{"formula": "InAlP2", "sg": "F-43m", "xc": "r2SCAN+rVV10", "volumetric mass density [g/cm^3]": 3.70, "formation energy ΔEcp relative to the most competing phases [meV per atom]": 29, "cohesive energy [eV atom⁻¹]": 3.88}
{"formula": "Hf3ZrN4", "sg": "Pm-3m", "xc": "r²SCAN", "volumetric mass density [g/cm^3]": 12.11, "formation energy ΔEcp relative to the most competing phases [meV per atom]": 51, "cohesive energy [eV atom⁻¹]": 7.38, "total DOS at the Fermi energy [per eV per atom]": 0.31}